Calculated properties

With r²SCAN+rVV10, we obtain for the reaction O-GaMe2* + tBuOH → O-GaMe(OtBu)* + CH4 (co-reactant's ligand exchange; following O-H* + GaMe3 → O-GaMe2* + CH4; the grafted Ga is bonded to one O and one OH of the surface) on α-cristobalite SiO2(101) with 4.9 single silanols per nm² (1.63 nm² cell) (remark: not checked against measurements) an initial-state adsorption energy ΔE_ads (negative if energetically favourable) of -1.08 eV, a reaction energy after byproduct desorption, relative to the separated reactants of -0.69 eV, a final-state energy with the by-product desorbed, referenced to the isolated reactants (best site found) of -1.30 eV, a reaction energy ΔEr before product desorption, referenced to the separated reactants of -0.98 eV and a desorption energy of the gaseous byproduct of 0.29 eV.